First-principles data

- LaYP2 (space group R-3m), neutral lanthanum vacancy, 28 atoms/cell: r2SCAN DOS near E_F (about ±0.4 eV) 0.423 states/eV per atom